In experiments on Li3N (P6/mmm), the density is 1.3 g/cm³. With r2SCAN, we obtain for beta-lithium nitride a modulus of elasticity in shear of 50.0 GPa, a Young's modulus of 122 GPa, a ν of 0.22, a crystal density of 1.72 g/cc, a bulk modulus −V(∂P/∂V) of 71.4 GPa and a Ranganathan–Ostoja-Starzewski anisotropy index of 0.33.

Calculations on YTiIr2Al (I-4m2, #119) with r2SCAN yield a modulus of elasticity in shear of 26.9 GPa, a Young's modulus of 76.4 GPa, a ν of 0.42, a crystal density of 9.89 g/cc, a bulk modulus −V(∂P/∂V) of 152 GPa and a Ranganathan–Ostoja-Starzewski anisotropy index of 1.1.